First-principles data

HISS+SOC predicts that C4H5IN2O (space group P-1, #2) (-1.5% (010) biaxial strain) has a computed band gap of 5.20 eV.